* La4As2O4S5 (space group P1): r²SCAN mean electron mass 2.40 m_e
* C11H8FN3O (space group Pc): r2SCAN+rVV10 mean electron mass 7.80 m_e
* C13H15ClN4O3 (space group P1): r2SCAN+rVV10 mean electron mass 16.00 m_e
* CdVO3 (space group Pnma): r2SCAN+U mean electron mass 2.70 m_e
* Ba3Te2F2 (space group C2/m): r2SCAN+rVV10 mean electron mass 0.47 m_e
* CsPdHCl6 (space group P-1): r2SCAN+rVV10 mean electron mass 7.20 m_e
* cadmium oxide (space group Pm-3n): r²SCAN mean electron mass 0.17 m_e; vs experiment: CdO (Fm-3m): electron mass = 0.2 m_e (300 K)
* Tl2CdBr3Cl (space group Immm): r2SCAN+rVV10 mean electron mass 0.35 m_e
* YAg2F5 (space group Pnma): r²SCAN mean electron mass 0.52 m_e
* NaYIn2Br6 (space group R3): r2SCAN+rVV10 mean electron mass 1.10 m_e
* EuSbO2Br (space group Cmcm): r²SCAN mean electron mass 0.66 m_e
* C12H8CdN4O2 (space group P21/c): r2SCAN+rVV10 mean electron mass 6.00 m_e